PBEsol ΔSCF on r2SCAN+rVV10 geometries run on pristine β-Ga2O3(010), surface O atom (bonded to 2 Ga, and to Zr of the adsorbate; 0.1 Å below the adsorbate-free surface's top heavy atom; one of 2 alike) beside reacted ZrCl4 (split into Cl3Zr (on Ga and O) and Cl (on Ga)), adsorbed at an areal density of 0.73/nm² (remark: its lab check passed, but had no case like this; the surface is metastable, as it has a lower form; other products may be lower) finished: O 1s core-level binding energy (CLBE, from the surface's pre-adsorption vacuum level, aligned to one measured peak) = 536.11 eV, ΔEB(O 1s) relative to the substrate line = -0.31 eV
r2SCAN ΔSCF on r2SCAN+rVV10 geometries run on amorphous Si2N2O with surface densities of 1.7 NH2, 3.4 OH and 3.4 NH per nm², surface O atom (bonded to Si, and to Al of the adsorbate; accepting an H bond from N; 0.4 Å below the adsorbate-free surface's top heavy atom) beside intact adsorbed AlCl3, adsorbed at an areal density of 0.85/nm² (remark: its lab check passed, but had no case like this; one small patch, and a learned potential made the glass; the surface is metastable, as it has a lower form; a bond of the surface opens) finished: O 1s core-level binding energy (CLBE, from the surface's pre-adsorption vacuum level, aligned to one measured peak) = 535.80 eV, ΔEB(O 1s) relative to the substrate line = -0.55 eV, initial-state contribution to the substrate-referenced oxygen 1s binding-energy shift = -0.78 eV, ΔBE_final(O 1s) vs. substrate peak = 0.23 eV
r2SCAN ΔSCF on r2SCAN+rVV10 geometries run on surface-fluorinated monoclinic HfO2(001) bearing 7.6 bridging fluorine atoms per square nanometer, surface O atom (bonded to O and 3 Hf; 2.8 Å below the adsorbate-free surface's top heavy atom) beside reacted F2 (split into 2 × F (on Hf)), adsorbed at an areal density of 0.95/nm² (remark: its lab check passed, but had no case like this; one of several forms of this termination; the surface is metastable, as it has a lower form; other products may be lower; less sure, as electrons probably drifted into a level that the hole pulls down) finished: O 1s core-level binding energy (CLBE, from the surface's pre-adsorption vacuum level, aligned to one measured peak) = 539.49 eV, ΔEB(O 1s) relative to the substrate line = 3.05 eV, ΔBE_final(O 1s) vs. substrate peak = 0.24 eV
HSE06 ΔSCF on r2SCAN+rVV10 geometries run on SiO2 (amorphous, 4.1 surface F per nm²), surface O atom (bonded to 2 Si, and to Al of the adsorbate; 0.6 Å below the adsorbate-free surface's top heavy atom) beside intact adsorbed AlCl3, adsorbed at an areal density of 0.69/nm² (remark: its lab check passed, but had no case like this; one small patch, and a learned potential made the glass; the surface is metastable, as it has a lower form) finished: O 1s core-level binding energy (CLBE, from the surface's pre-adsorption vacuum level, aligned to one measured peak) = 539.97 eV, ΔEB(O 1s) relative to the substrate line = 1.17 eV